We ran DFT-HSE06 on Hf on Si's site near the interface of monoclinic HfO2(001) on amorphous SiO2 (0.9 Å into the amorphous SiO2 from interface 2, at a site bonded to 4 O) (remark: one site in one model; this method missed its lab check) and found that its transition level above valence band of monoclinic HfO2 (0/-1) is 5.59 eV, its transition level below conduction band of monoclinic HfO2 (0/-1) is 0.09 eV, its transition level above valence band of amorphous SiO2 (0/-1) is 6.20 eV and its transition level below conduction band of amorphous SiO2 (0/-1) is 1.27 eV.